r²SCAN predicts that Ti5Co4Rh (P4/mmm) has a D(EF) of 0.58 per eV per atom.

r²SCAN gives Zn3BeSe4 (P-43m) a bulk elastic modulus of 68 GPa.

r2SCAN+rVV10 gives SrLa4Y3Se8 (R-3m) a reflectivity at 450 nm of 9 %, a reflectivity at 550 nm of 30 %, a reflectivity at 633 nm of 41 % and a reflectivity at 650 nm of 45 %.

r2SCAN+U predicts that NaPbMnO4 (Imma) has an effective mass of holes in the c direction of 1.4 m₀, a mh* along a of 2.4 m₀ and a hole effective mass along the b axis of 4.9 m₀.